| Formula | Symmetry | System | Theory | Remark | Result |
|---|---|---|---|---|---|
| o-HfO2 | Pca2_1 | Si at the Hf position next to Zr at the Hf position (Si(Hf)–Zr(Hf)), charge -1, spin 1/2, about C1 symmetry, nucleus: O with 1 Si at 1.69 Å, 1 Hf at 2.08 Å and 1 Zr at 2.26 Å, 1.69 Å from the atom with the most spin | r2SCAN on HSE06 geometries | the electron may be partly the host's own; in a test radical the isotropic part was over 25% off the all-electron value | ¹⁷O Fermi contact term -35.3 MHz; uniaxial hyperfine constant b of the oxygen-17 nucleus (A∥ = a + 2b) -6.00 MHz |
| α-Al2O3 | - | Cd at the Al position (Cd(Al)), charge 0, spin 1/2, about C1 symmetry, nucleus: O with 3 Al at 1.82 to 1.95 Å and 1 Cd at 2.23 Å, 2.67 Å from the atom with the most spin | HSE06 | - | ¹⁷O Fermi contact term -4.18 MHz; uniaxial hyperfine constant b of the oxygen-17 nucleus (A∥ = a + 2b) -9.55 MHz; Voronoi atomic spin population ρ 0.053 electrons; s-orbital spin population in the atom's PAW sphere 0.001 electrons; p-projected spin magnetization within the atom's PAW sphere 0.048 electrons |
| monoclinic ZrO2 | - | Ti at the Zr position next to a vacancy on the O sublattice (Ti(Zr)–V(O)), charge 0, spin 1, on the O site with 3 Zr at a mean 2.09 Å, about C1 symmetry, nucleus: O with 3 Zr at 2.06 to 2.12 Å, 3.67 Å from the atom with the most spin | DD-PBE0 on HSE06 geometries | - | ¹⁷O Fermi contact term -3.01 MHz; uniaxial hyperfine constant b of the oxygen-17 nucleus (A∥ = a + 2b) -1.20 MHz; oxygen-17 quadrupole coupling constant (QCC) 0.74 MHz; Voronoi atomic spin population ρ 0.033 electrons |
| alpha-quartz GeO2 | P3121 | Hf on Ge's site, charge +1, spin 1/2, about C1 symmetry, nucleus: O with 2 Ge at 1.75 Å, 2.91 Å from the atom with the most spin | PBEsol on HSE06 geometries | - | ¹⁷O Fermi contact term -6.40 MHz; uniaxial hyperfine constant b of the oxygen-17 nucleus (A∥ = a + 2b) -8.06 MHz; oxygen-17 quadrupole coupling constant (QCC) -6.81 MHz; Voronoi atomic spin population ρ 0.051 electrons |
| cubic Y2O3 | - | Ca at the Y position next to F at the O position (Ca(Y)–F(O)), charge +1, spin 1/2, on the Y site with 6 O at a mean 2.28 Å, about C1 symmetry, nucleus: O with 4 Y at 2.26 to 2.34 Å, 2.86 Å from the atom with the most spin | HSE06 | - | ¹⁷O Fermi contact term -6.84 MHz; uniaxial hyperfine constant b of the oxygen-17 nucleus (A∥ = a + 2b) -9.74 MHz; oxygen-17 quadrupole coupling constant (QCC) -1.43 MHz; asymmetry parameter of the electric-field-gradient (EFG) tensor 0.26; Voronoi atomic spin population ρ 0.056 electrons; s-orbital spin population in the atom's PAW sphere 0.001 electrons |
| β-Ga2O3 | C2/m | N at the O position next to a Ga interstitial (N(O)–Ga(i)), charge +1, spin 1/2, on the O site with 3 Ga at a mean 1.87 Å, about Cs symmetry, nucleus: O with 4 Ga at 1.95 to 2.06 Å, 1.95 Å from the atom with the most spin, mean of 2 alike | PBEsol on HSE06 geometries | this charge is never the stable one | ¹⁷O Fermi contact term -70.6 MHz; uniaxial hyperfine constant b of the oxygen-17 nucleus (A∥ = a + 2b) -8.89 MHz; oxygen-17 quadrupole coupling constant (QCC) -0.93 MHz; Voronoi atomic spin population ρ 0.064 electrons |
| MgO | Fm-3m | F on O's site next to Ti on Mg's site, charge +1, spin 1, about C4v symmetry, nucleus: O with 6 Mg at 2.09 to 2.11 Å, 4.69 Å from the atom with the most spin, mean of 4 alike | HSE06 | - | ¹⁷O Fermi contact term -0.26 MHz; uniaxial hyperfine constant b of the oxygen-17 nucleus (A∥ = a + 2b) -0.12 MHz; oxygen-17 quadrupole coupling constant (QCC) 0.12 MHz; Voronoi atomic spin population ρ 0.001 electrons |
| ordered Hf0.5Zr0.5O2 | Pc | C at the O position next to Y at the Zr position (C(O)–Y(Zr)), polar orthorhombic phase, Hf and Zr in alternate (001) planes, charge 0, spin 1/2, on the O site with 2 Hf and 1 Zr at a mean 2.11 Å, about C1 symmetry, nucleus: O with 1 C at 1.42 Å, 2 Hf at 2.10 to 2.88 Å and 1 Zr at 2.19 Å, 1.42 Å from the atom with the most spin | r2SCAN on HSE06 geometries | this charge is never the stable one; in a test radical the isotropic part was over 25% off the all-electron value | ¹⁷O Fermi contact term -26.6 MHz; uniaxial hyperfine constant b of the oxygen-17 nucleus (A∥ = a + 2b) -21.8 MHz |
| ZrSiO4 | I4_1/amd | Y at the Zr position (Y(Zr)), charge 0, spin 1/2, about C1 symmetry, nucleus: O with 1 Si at 1.66 Å and 2 Zr at 2.13 to 2.83 Å, with the most spin | HSE06 | the defect's images may have set the spin's place | ¹⁷O Fermi contact term -55.1 MHz; uniaxial hyperfine constant b of the oxygen-17 nucleus (A∥ = a + 2b) -90.5 MHz; oxygen-17 quadrupole coupling constant (QCC) -9.56 MHz; asymmetry parameter of the electric-field-gradient (EFG) tensor 0.77; Voronoi atomic spin population ρ 0.561 electrons; s-orbital spin population in the atom's PAW sphere 0.011 electrons |
| rutile TiO2 | - | Ru at the Ti position (Ru(Ti)), charge +3, spin 1/2, about Cs symmetry, nucleus: O with 3 Ti at 1.84 to 2.01 Å, 4.6 Å from the atom with the most spin, mean of 4 alike | DD-PBE0 on HSE06 geometries | - | ¹⁷O Fermi contact term -0.95 MHz; uniaxial hyperfine constant b of the oxygen-17 nucleus (A∥ = a + 2b) -0.61 MHz; oxygen-17 quadrupole coupling constant (QCC) 1.54 MHz; Voronoi atomic spin population ρ 0.003 electrons |
| α-quartz SiO2 | - | C at the O position next to Zr at the Si position (C(O)–Zr(Si)), charge +1, spin 1/2, about C1 symmetry, nucleus: O with 2 Si at 1.60 to 1.61 Å, 3.12 Å from the atom with the most spin | PBEsol on HSE06 geometries | a lower, rearranged state exists | ¹⁷O Fermi contact term -4.77 MHz; uniaxial hyperfine constant b of the oxygen-17 nucleus (A∥ = a + 2b) -1.11 MHz; oxygen-17 quadrupole coupling constant (QCC) -5.05 MHz; Voronoi atomic spin population ρ 0.011 electrons |